DFT-PBEsol predicts that the beryllium diphosphide (001) surface (space group P4<sub>1</sub>2<sub>1</sub>2) (17.0 Å thick layer) has a valence band maximum below the vacuum level of 5.39 eV. optB88-vdW gives the (111) surface of Li2PtH6 (space group Fm-3m) (3.8 Å film) a valence band maximum below the vacuum level of 6.49 eV. HSEsol gives the (11-20) surface of NaGdSe2 (space group R-3m) (4.1 Å film) a valence band maximum below the vacuum level of 5.96 eV. SCAN+rVV10 gives a nanosheet of Bi<sub>5</sub>SbSe<sub>3</sub>Te<sub>6</sub> (space group Cm) (2-layer stack) (remark: doubtful) a valence band maximum below the vacuum level of 5.41 eV. hybrid DFT (HSE06) gives the (11-20) surface of RaCd2As2 (space group P-3m1) (6.8 Å film) a valence band maximum below the vacuum level of 3.98 eV. DFT-PBEsol gives the (110) surface of Pb3S2Br2 (space group C2/m) (8.0 Å film) a valence band maximum below the vacuum level of 5.51 eV. N12-SX gives the RbTlI<sub>2</sub> (10-10) surface (space group R-3m) (5.8 Å thick layer) (remark: doubtful: a label or description may not fit the structure that was computed) a valence band maximum below the vacuum level of 5.72 eV. DFT-PBEsol gives the Nb<sub>2</sub>Te<sub>3</sub> (110) surface (space group P2<sub>1</sub>/m) (9.5 Å thick layer) a valence band maximum below the vacuum level of 3.82 eV.